DFT results

Calculations on the TmAgSn(10-12) surface (No. 186) with r2SCAN+rVV10 yield a γ_surf of 1.4 J m⁻².
With r²SCAN, we obtain for ScAuIn (No. 189) a total magnetic moment per atom of 0.0 μB/atom.
With r2SCAN+rVV10, we obtain for ordered HgSnSb0.5P1.5 (No. 5) a bulk modulus B0 of 60 GPa.
Calculations on a Co_i center in V5Al2C3 (No. 166) with r²SCAN yield a Co–host binding energy for a single guest atom of -2.38 eV, a ΔV on adding one Co atom of 10.4 Å³ and a ΔM_tot of the cell on adding one Co atom of 0.00 Bohr magnetons.
With HSE, we obtain for LuGaN2 (Pna21) a ΔEf of -1.0 eV/atom.
Calculations on the K3Mg2F7(001) surface (No. 139) with HSE06, as a correction to r2SCAN+rVV10 yield a HSE06-calculated ionization energy (IE) of 7.98 eV and an E_vac − E_CBM (HSE06, most stable face) of -1.14 eV.
Calculations on Ti3ZnN (No. 63) with r2SCAN, for its lowest face yield a surface energy of 1.94 J m⁻² and a workfunction ϕ of 4.00 eV.
Calculations on GdMg2Au (No. 63) with r²SCAN yield a shear elastic modulus of 25 GPa and an elastic modulus (E) of 67 GPa.
With r2SCAN+rVV10, we obtain for ordered In0.125Al0.875N (No. 8) a total magnetic moment per atom of 0.0 μB/atom.
Calculations on Mn4SiP (Pnma) with r²SCAN yield a largest atom-resolved magnetic moment of 3.20 Bohr magnetons, a magnetic polarization J of 1.73 T, a spin polarization ratio at the Fermi energy (absolute value) of 63 % and a lowest energy among non-FM spin configurations, referenced to FM of 23 meV per magnetic atom.
With r²SCAN, we obtain for the Hf6CN2(101) surface (No. 162) an electron work function of 3.2 eV.
Calculations on BaIn2Sb4 (No. 62) (compare: mixture) with PBEsol against the same mixture relaxed again yield a formation energy with respect to competing phases (PBEsol) of -5 meV/atom.